Computed values

We ran DFT-PBE on B2 cobalt aluminide (P = 3 GPa) (remark: without LO-TO splitting) and found that its highest optical phonon frequency at Γ is 337 cm-1.

We ran vdW-DF on aluminium niobate (space group P-4m2) and found that its atomic volume is 10.4 Å³/atom.

When Al2PAs (space group P3m1) is calculated with DFT-PBEsol, the atomic volume is 21.7 Å³/atom.

We ran DFT-PBEsol on an ultrathin sheet of germanium carbide (uniaxially strained by +1.6% along a shortest lattice vector) and found that its ionization energy is 4.94 eV.